{"formula": "Y2NiCu", "sg": "Fm-3m", "case": "(110) surface", "xc": "r2SCAN", "H adsorption energy with the functional used in this calculation [eV]": -0.84}